formula & symmetry & system & functional & result \\
\hline
β-Ga$_{2}$O$_{3}$ & C2/m, no. 12 & Si-Zn pair (Si$_{Ga}$–Zn$_{Ga}$), charge state +1, 4-fold coordinated Ga site, C1 symmetry & HSE06 at r2SCAN's lattice & average Si–O bond length over 4 bonds to the defect Si 1.647 Å \\
HfO2 & Pca21 & Si on Hf's site next to interstitial O, charge -2, at a 3-fold site of O, C1 symmetry & RPBE at r2SCAN's lattice & average Si–O bond length over 4 bonds to the defect Si 1.700 Å; defect bond length d_O-Si (shortest) 1.676 Å \\